Computed values

1. indium gallium oxide (amorphous, 1 In per 1 Ga), O atom (bonded to 2 In and 1 Ga at 1.83 to 2.14 Å), undefected host, quenched structure no. 6: r2SCAN with semicore states (remark: such values missed their lab check; a learned potential made the glass) C_Q(¹⁷O) 4.24 MHz
2. single F-for-O substitution in an amorphous oxide with cation composition In:Ga:Zn = 2:1:1, 4-fold O site, pre-defect distances 1.91/1.95 Å to Zn and 2.18/2.28 Å to In: HSE06 (relaxed in HSE06) (remark: a learned potential made the glass; not checked against measurements; one site in one model) Fermi level, counted upwards from the conduction band minimum, at which the ion takes two electrons and parts into a neutral O vacancy and a distant ion (charge +1) 0.80 eV
3. indium gallium oxide (amorphous, 2 In per 1 Ga), O atom (bonded to 1 In and 2 Ga; to 2 In and 2 Ga without the defect; 2.14 Å from the defect) at an O vacancy (charge +2; the missing O was bonded to 2 In and 2 Ga; nearest metals Ga at 2.3 Å, Ga at 2.3 Å, In at 2.4 Å, In at 2.4 Å and In at 3.6 Å): r2SCAN (remark: not checked against measurements; a learned potential made the glass; without the cell's charged background, about 0.2 eV higher per unit of positive charge; with the core hole its sign may differ) initial-state ΔBE(O 1s) vs. the O mean in the defect-free film 0.65 eV, initial-state O 1s core-level binding energy shift relative to the same atom in the defect-free structure 0.56 eV
4. protolytic elimination of HF from Nb(OH)3F2 + H2O to form Nb(OH)4F in the gas phase: ωB97X-D3(BJ) r_Nb–O (new bond in product 1) 1.90 Å, Mayer's bond order for the new niobium-oxygen bond in the first-listed product 1.01, q_Nb (Hirshfeld, product 1) 1.04 e, new H–F bond length in the second product 0.93 Å, Mayer's bond order for the new hydrogen-fluorine bond in the second-listed product 0.97
5. heavily sulfur-doped 3C-SiC (F-43m) with 1.56% silicon-site substitution (7.6×10²⁰ cm⁻³), neutral impurities periodically arranged on sites of -43m symmetry, undoped crystal's r2SCAN cell dimensions, no spin-orbit interaction: HSE06 on r2SCAN geometries (remark: this method missed its lab check; another form is close in energy, and other methods may prefer it) theoretical doping-induced change in the separation of the host-like conduction and valence band edges -0.097 eV
6. self-trapped holes (a peroxide at charge +2) in amorphous In-Ga-Zn oxide (In:Ga:Zn = 4:2:3): r2SCAN (remark: a learned potential made the glass; not checked against measurements, and a related check on crystals missed) standard deviation of the (+2/0) charge transition level across sites at the top of the valence band 0.16 eV, site-to-site standard deviation of the +2/0 thermodynamic transition level measured from the valence band maximum (sites at the valence band edge) 0.17 eV
7. amorphous Ga2O3, O atom (bonded to 3 Ga at 1.84 to 2.02 Å), defect-free, quenched sample 5: r2SCAN with semicore states (remark: such values missed their lab check; a learned potential made the glass) C_Q(¹⁷O) 5.86 MHz
8. the reaction Ru(Me-amd)2(CO)2* → Ru(CH3NC(CH3)NCH2)(Me-amd)(CO)2* + H* on Ru(0001) precovered with 10.1 H per nm², 1.59 nm² cell, Me-amd: N,N'-dimethylacetamidinate: RPBE//rev-vdW-DF2 (remark: a stray imaginary mode, so a lower structure may lie near; the search may have missed a lower arrangement of the layer; the clean surface was searched harder than the layer) transition-state destabilization relative to the clean surface, both energies referenced to the gas (positive = less stable) 1.47 eV
9. parallel-stacked MoGe2N4 bilayer on the sliding path from AbBcBbA BcCaCcB to AbBcBbA CaAbAaC stacking, bottom-up stacking notation, uppercase anions: LDA (remark: not checked against measurements) shear domain wall energy γ_DW from the Frenkel-Kontorova model 1.543 eV/nm, tensile domain wall energy γ_DW from the Frenkel-Kontorova model 2.666 eV/nm, domain wall (DW) width (tensile type, Frenkel-Kontorova estimate) 10.93 nm
10. reaction Al(C2H5)3I* + Cu* → Al(C2H5)2I* + Cu(C2H5)* on Al/Cu-terminated θ-CuAl2(101): harmonic transition-state theory on optB88-vdW//rev-vdW-DF2 (remark: the same calculation in rev-vdW-DF2 missed its lab check on barriers; a bond is so stretched that an adsorbate may be little more than its pieces; a lower path, on which other bonds change too, may exist; only an estimate, as no saddle converged) base-10 logarithm of the per-site reverse rate constant in s⁻¹ at 300 °C and unit coverages 2.5
11. interstitial H near the interface of pseudomorphic Si on Si0.75Ge0.25(001), 6.8 Å on the Si side of interface 1, coordinated by 2 Si at charge +1 and by 1 Si at charge -1: TASK (remark: one site in one model; a metastable level in HSE06; the same calculation in HSE06 missed its lab check) ε(0/-1) − E_VBM, Si0.75Ge0.25 0.41 eV
12. hexagonal La2O3 [P-3m1], Zn on La's site, charge -2, spin 1/2, about Cs symmetry, nucleus: La with 7 O at 2.38 to 2.74 Å, 5.51 Å from the atom with the most spin, mean of 2 alike: r2SCAN on HSE06 geometries (remark: this charge is never the stable one; the isotropic part lacks core polarization) isotropic hyperfine constant a_iso of ¹³⁹La 25.6 MHz, anisotropic ¹³⁹La hyperfine coupling constant b (A∥ = a + 2b) 1.16 MHz